Formula  Symmetry  System  Functional  Remark  Defect formation enthalpy ΔHf [eV]
MgP₂  Pna2₁  neutral Mg vacancy, 48-atom supercell, Mg-rich conditions  r2SCAN  -  3.94
ordered Ga₀.₅Al₀.₅N  P4/nmm  neutral Al vacancy, 32-atom simulation cell, with respect to the elemental phases  PET-OMat-S (machine-learned potential)  -  6.70
GaAl6P4As3  R3m  neutral Al vacancy (site 3 of 6), 42-atom cell, from the pure elements  PBEsol  doubtful  5.01
ordered Sn₀.₀₆₂₅Ge₀.₉₃₇₅  Amm2  neutral Ge vacancy (site 4 of 11), 32-atom supercell, Sn-rich conditions  HSE06  doubtful: it includes the strain energy of another functional's geometry  3.02
zinc metastannate (ZnSnO₃)  R32  neutral F interstitial, 40-atom simulation cell, with respect to the elemental phases  r2SCAN  -  0.94
TaMo₃Ge₄Si₄  Pm  neutral C interstitial, 24-atom simulation cell, with respect to the elemental phases  TM  doubtful: it includes the strain energy of another functional's geometry  2.56
ordered In₀.₆₂₅Ga₀.₃₇₅As  Pm  neutral In self-interstitial, 32-atom simulation cell, with respect to the elemental phases  PBEsol  doubtful  2.58
Zn8SSe7  P1  neutral Zn vacancy (site 4 of 6), 32-atom cell, from the pure elements  MACE-MPA-0 (machine-learned potential)  -  2.69
ZnPVO₅  C2/c  neutral Zn vacancy, 32-atom simulation cell, with respect to the elemental phases  PBEsol  -  -0.16
Na2ScAgF6  R3  neutral Ag-on-Na antisite (site 1 of 2), 30-atom cell, from the pure elements  SevenNet-0 (machine-learned potential)  -  3.69
ordered Ga₀.₇₅Al₀.₂₅As₀.₅Sb₀.₅  Pm  neutral As antisite on the Sb site (next to 4 Ga), 32-atom simulation cell, with respect to the elemental phases  r2SCAN  -  -0.51
CsSbCl6  R-3  neutral Cl vacancy, 32-atom cell, from the pure elements  HSE06  doubtful: it includes the strain energy of another functional's geometry  1.28
ferrous sulfate (FeSO₄)  Pnma  neutral H interstitial, 48-atom simulation cell, with respect to the elemental phases  r2SCAN+rVV10  doubtful: it includes the strain energy of another functional's geometry  1.93
ordered Mg₀.₂Cd₀.₆Zn₀.₂Te  Cm  neutral Te vacancy (next to 3 Cd and 1 Mg), 30-atom simulation cell, with respect to the elemental phases  PBEsol  doubtful  2.61
RhCu₂Zn₅  C2/m  neutral Zn antisite on the Rh site, 32-atom simulation cell, with respect to the elemental phases  BEEF-vdW  doubtful: it includes the strain energy of another functional's geometry  1.72
ordered GaP₀.₈Sb₀.₂  Cm  neutral Sb antisite on the P site (site 4 of 4), 30-atom simulation cell, with respect to the elemental phases  PET-OMAD-S (machine-learned potential)  -  0.77
Mg₃CdZn₃O₇  Cm  neutral Zn vacancy (site 3 of 3), 28-atom simulation cell, with respect to the elemental phases  r2SCAN+rVV10  -  6.48
NaYP₂S₆  P-1  neutral S vacancy (site 1 of 6), 40-atom simulation cell, with respect to the elemental phases  HSE06  doubtful: it includes the strain energy of another functional's geometry  1.46
ordered LaIr₂As₀.₅P₁.₅  P-4m2  neutral Ir vacancy (site 3 of 3), 30-atom simulation cell, with respect to the elemental phases  MACE-MPA-0 (machine-learned potential)  -  1.25
BaMg₄In₈  C2/m  neutral In vacancy (site 1 of 4), 26-atom simulation cell, with respect to the elemental phases  HSE06  doubtful: it includes the strain energy of another functional's geometry  0.86
ScTiO  P4/nmm  neutral Sc vacancy, 24-atom cell, from the pure elements  r2SCAN  -  1.23
Pd₇Al  Fm-3m  neutral Pd vacancy (next to 2 Al and 10 Pd), 32-atom supercell, Al-rich conditions  r2SCAN+rVV10  doubtful: it includes the strain energy of another functional's geometry  1.13
Mg₄IrPdIn₂  P-6m2  neutral Mg vacancy (next to 3 In, 1 Ir, 4 Mg and 3 Pd), 32-atom simulation cell, with respect to the elemental phases  vdW-DF-cx  doubtful: it includes the strain energy of another functional's geometry  0.73
Hf3RhCoCuAl3  P-6  neutral Co-on-Al antisite, 27-atom cell, from the pure elements  PET-OMat-S (machine-learned potential)  -  0.88